Computed values

Calculations on a neutral N vacancy (VN) in CrN (P-6m2, hexagonal) (N-rich conditions) with r²SCAN yield a formation energy without structural relaxation of 1.58 eV and a change in net magnetic moment of 0.1 μB.
With r²SCAN+rVV10 with HSE06 band edges, we obtain for an O vacancy (VO) in BiO(NO3) (Pcca, orthorhombic) (Wyck. 4d, x/a = 0.25, y/b = 0, z/c = 0.01) (remark: further charges may be stable) a zero-phonon line for hole capture in charge state 0 of 2.52 eV, a lattice reorganization energy λ (h⁺ capture, initial q = 0) of 0.82 eV, a mean phonon energy ħω for hole capture at q = 0 of 43 meV, a lower bound on the electron–phonon coupling strength (Huang–Rhys S) for hole capture at defect charge 0 of 19.1, a classical barrier ΔE_b for non-radiative hole capture in the 0 charge state of 0.89 eV and a PL peak position for radiative hole capture by the 0 charge state of 1.71 eV.
Calculations on V on In's site in Bi3InMo2O12 (C2/c) with r²SCAN with HSE06 band edges yield a zero-phonon line for hole capture in charge state +1 of 2.09 eV, a lattice reorganization energy λ (h⁺ capture, initial q = +1) of 1.06 eV, a mean phonon energy ħω for hole capture at q = +1 of 53 meV, a classical barrier ΔE_b for non-radiative hole capture in the +1 charge state of 0.25 eV, a PL peak position for radiative hole capture by the +1 charge state of 1.03 eV and an emission linewidth at 300 K for hole capture by the +1 charge state of 0.63 eV.
With r²SCAN, we obtain for the (011) surface of ErZn2 (Imma) (ending in ErZn over Zn) a surface relaxation Δz of the outer Er atoms (relative to the slab center, outward positive) of -0.05 angstrom and a surface relaxation Δz of the outer Zn atoms (relative to the slab center, outward positive) of -0.21 angstrom.